TASK run on Ba2CrO6Sb [Fm-3m] finished: largest spin moment on one atom = 2.853 μB
PET-MAD-S 1.6+D3(BJ) (machine-learned potential) run on rhombohedral Ca3O5Si, +1% uniaxial strain along [0001] finished: energy relative to the unstrained cell = 0.636 meV/atom, uniaxial stress, positive in tension = 1.478 GPa